Simulation summary

high quartz (SiO2), (0001)-plane biaxial strain: +2%, cell clamped out of plane; non-SCC DFTB (tight binding); energy relative to the unstrained cell: 9.702 meV/atom; mean in-plane stress, positive in tension: 5.810 GPa